DFT results

ScGaAl2N4 (I-4)
functional: PBEsol
εs: 10.5

TlYSe2 (R-3m)
functional: PBEsol
εs: 22.2

InScN2 (P3m1)
functional: PBEsol
εs: 13.0